Simulation summary

1. amorphous InGaZnO₄ (a-InGaZnO₄), O atom (neighbours Zn at 1.89 Å (which has 4 O), Ga at 1.97 Å (4 O), In at 2.37 Å (6 O), In at 2.37 Å (6 O); 1.89 Å from the defect) at an O vacancy (charge 0; the missing O was bonded to 1 In and 2 Ga; nearest metals Ga at 1.6 Å, Ga at 1.8 Å, In at 2.3 Å, Zn at 2.9 Å and Zn at 3.0 Å): r²SCAN ΔSCF (remark: not checked against measurements; a learned potential made the glass) core-level O 1s binding-energy shift (relative to its element's mean in the defect-free film) -0.23 eV